crystal  symmetry  case  method  result  observed
tetragonal Dy2MgSi2  P4/mbm, No. 127  -  r2SCAN  calculated density 6.25 g/cm³; formation energy ΔE_cp relative to the most competing phases -53 meV/atom; density of states at the Fermi level 0.29 per eV per atom  -
tetragonal Pr2BiO2  I4/mmm, No. 139  -  r2SCAN  calculated density 7.52 g/cm³; formation energy ΔE_cp relative to the most competing phases -88 meV/atom; density of states at the Fermi level 0.14 per eV per atom  -
Pd7Ge  Fm-3m  -  r2SCAN  calculated density 11.44 g/cm³; formation energy ΔE_cp relative to the most competing phases 48 meV/atom; energy of cohesion 4.26 eV per atom; density of states at the Fermi level 1.21 per eV per atom  -
rhombohedral TiS2  R-3m, No. 166  -  rev-vdW-DF2  calculated density 3.00 g/cm³; formation energy ΔE_cp relative to the most competing phases 28 meV/atom; density of states at the Fermi level 0.10 per eV per atom  TiS2 (P-3m1): density 3.22 g/cm³ (approximate)
orthorhombic Ba3Cu2O5  Immm, No. 71  -  r2SCAN  calculated density 6.33 g/cm³; formation energy ΔE_cp relative to the most competing phases 26 meV/atom; energy of cohesion 4.84 eV per atom  -
tetragonal Zr4NiSb  P4/mcc, No. 124  nonmagnetic calculation  r2SCAN  calculated density 7.25 g/cm³; energy of cohesion 5.42 eV per atom; density of states at the Fermi level 0.774 per eV per atom  -
rhombohedral Mg2AlCr3S8  R-3m, No. 166  -  r2SCAN  calculated density 3.07 g/cm³; formation energy ΔE_cp relative to the most competing phases 1 meV/atom; energy of cohesion 4.22 eV per atom  -
YCo3Ni2  P6/mmm  -  r2SCAN  calculated density 7.78 g/cm³; formation energy ΔE_cp relative to the most competing phases 49 meV/atom; energy of cohesion 4.75 eV per atom; density of states at the Fermi level 0.90 per eV per atom  -
tetragonal Sc2InAl2  P4/mbm, No. 127  -  r2SCAN  calculated density 4.17 g/cm³; formation energy ΔE_cp relative to the most competing phases 89 meV/atom; energy of cohesion 3.98 eV per atom; density of states at the Fermi level 0.57 per eV per atom  -
monoclinic HfO2  -  -  r2SCAN  calculated density 10.10 g/cm³; formation energy ΔE_cp relative to the most competing phases -389 meV/atom; energy of cohesion 7.82 eV per atom  density 10.108 g/cm³ (monoclinic, baddeleyite type, 298 K, X-ray density), cohesive energy 7.81 eV per atom (monoclinic, atomization enthalpy at 298 K, thermochemical cycle)
PKU-5 (Al4B6O15)  -  -  r2SCAN  calculated density 2.80 g/cm³; formation energy ΔE_cp relative to the most competing phases -6 meV/atom; energy of cohesion 6.65 eV per atom  -
rhombohedral InAsO3  R3m, No. 160  -  r2SCAN+rVV10  calculated density 5.14 g/cm³; formation energy ΔE_cp relative to the most competing phases 51 meV/atom; energy of cohesion 4.40 eV per atom  -
tetragonal Zr4RhSi  P4/mcc, No. 124  -  r2SCAN  calculated density 6.99 g/cm³; formation energy ΔE_cp relative to the most competing phases 43 meV/atom; energy of cohesion 6.14 eV per atom; density of states at the Fermi level 0.89 per eV per atom  -
Hf2Sb3Te  Cm  -  r2SCAN  calculated density 9.44 g/cm³; formation energy ΔE_cp relative to the most competing phases 27 meV/atom; energy of cohesion 4.35 eV per atom; density of states at the Fermi level 0.40 per eV per atom  -
GdPt3Si  P4mm  -  r2SCAN+rVV10  calculated density 14.50 g/cm³; formation energy ΔE_cp relative to the most competing phases -38 meV/atom; energy of cohesion 6.62 eV per atom; density of states at the Fermi level 0.47 per eV per atom  -
A15 Zr3Sn  -  -  r2SCAN  calculated density 7.28 g/cm³; formation energy ΔE_cp relative to the most competing phases 24 meV/atom; energy of cohesion 5.46 eV per atom; density of states at the Fermi level 1.00 per eV per atom  -